Computed values

LuFe4Ge2 in Pnnm by r2SCAN -> states at the Fermi level per eV per atom of its element (Lu 5d) 0.39, states at the Fermi level per eV per atom of its element (Lu 4f) 0.003, states at the Fermi level per eV per atom of its element (Fe 3d) 0.50, states at the Fermi level per eV per atom of its element (Ge 4s) 0.018, states at the Fermi level per eV per atom of its element (Ge 4p) 0.24
La4IrPd2 in C2/m by r2SCAN -> states at the Fermi level per eV per atom of its element (La 5d) 0.86, states at the Fermi level per eV per atom of its element (La 4f) 0.089, states at the Fermi level per eV per atom of its element (Ir 5d) 0.18, states at the Fermi level per eV per atom of its element (Pd 4d) 0.091
V3Co7 in C2/m by r2SCAN -> states at the Fermi level per eV per atom of its element (V 3d) 0.52, states at the Fermi level per eV per atom of its element (Co 3d) 0.69
ZrBe2 in P6/mmm by r2SCAN -> states at the Fermi level per eV per atom of its element (Zr 4d) 0.97